[rev-vdW-DF2] AlH(CH3)Br on Al-terminated gamma-TiAl(110) (remark: some starts fell apart, so it may be short-lived): internal C-H bond length of the adsorbate = 1.10 Å, internal Al-H bond length of the adsorbate = 1.80 Å
[rev-vdW-DF2] C2H6 adsorbed on Al-terminated RuAl(100): internal C-H bond length of the adsorbate = 1.10 Å, intra-adsorbate C–C bond length = 1.52 Å
[rev-vdW-DF2] C2H6 adsorbed on Al-terminated Al3Ti(110): internal C-H bond length of the adsorbate = 1.10 Å, intra-adsorbate C–C bond length = 1.53 Å
[rev-vdW-DF2] SiF3CH3/Ir(111): internal C-H bond length of the adsorbate = 1.10 Å, internal C-Si bond length of the adsorbate = 1.83 Å, longest Si-F bond length in the adsorbate = 1.60 Å
[rev-vdW-DF2] SiF3CH3 on Ru/Si-terminated RuSi(110) (CsCl prototype): internal C-H bond length of the adsorbate = 1.10 Å, internal C-Si bond length of the adsorbate = 1.83 Å, longest Si-F bond length in the adsorbate = 1.60 Å
[rev-vdW-DF2] adsorbed SiCl3CH3 on the Si termination of C49-TiSi2(021) (indexed with a < c < b): internal C-H bond length of the adsorbate = 1.10 Å, internal C-Si bond length of the adsorbate = 1.85 Å, longest Si-Cl bond length in the adsorbate = 2.06 Å
[rev-vdW-DF2] CpAl(CH3CH(CH2)CH3)2 on Al/Co-terminated CoAl(110): internal C-H bond length of the adsorbate = 1.17 Å, maximum C-C bond length within the adsorbate = 1.55 Å
[rev-vdW-DF2] SiCl3CH3* on Si-terminated t-WSi2(112): internal C-H bond length of the adsorbate = 1.10 Å, internal C-Si bond length of the adsorbate = 1.85 Å, longest Si-Cl bond length in the adsorbate = 2.06 Å